Compound & Space group & System & Functional & Electron affinity [eV] \\
\hline
SiGe & R-3m & (10-10) surface, 6.9 Å film, hydrogen-capped & PBEsol & 3.43 \\